{"compound": "hydroxylated α-cristobalite SiO2(101) (single silanols, 4.9 OH/nm²)", "system": "band of the Si-O stretch of O bonded to In and Si (one mode per cell) at the reacting site before the step In-O-H* + HfCl4 → In-O-HfCl3* + HCl (earlier: InMe3 binds at O-H and loses Me as CH4, then H2O replaces the grafted group's Me with OH, releasing CH4 (twice)), lateral cell size 1.6 nm²", "method": "rev-vdW-DF2", "mean internuclear distance r of the bonds taking part in the stretch [Å]": 1.606}